Calculations on an extra hydrogen atom in an interstitial position near the boundary between SiO2 (amorphous) and MoS2 (monolayer) (0.4 Å from interface 2 on the monolayer MoS2 side, q = +1: bonded to 1 O, q = -1: bonded to 1 S) with TASK (remark: one site in one model; one charge is only metastable; the same calculation in HSE06 missed its lab check) yield a transition level above valence band of monolayer MoS2 (0/-1) of 1.85 eV.

With r²SCAN+rVV10, we obtain for sulfur on the oxygen site near the a-HfO2/1L-MoS2 interface (5.5 Å from interface 2 in a-HfO2, coordinated by 3 Hf) (remark: one site in one model; not converged with the cell's size; its depth differs with its charge; the same calculation in HSE06 missed its lab check) a transition level above valence band of monolayer MoS2 (+4/+2) of 0.79 eV and a transition level above valence band of monolayer MoS2 (+2/0) of 1.40 eV.

Calculations on an O vacancy with added H near the interface of amorphous Al2O3 on monolayer MoS2 (1.5 Å into the amorphous Al2O3 from interface 1) with HSE06+D3(BJ) (remark: one site in one model; the passivant doesn't stay bonded at the defect; includes a wider rearrangement of the stack; an unsure charge correction; its depth differs with its charge; this method missed its lab check) yield a transition level above valence band of monolayer MoS2 (+3/+1) of 1.90 eV.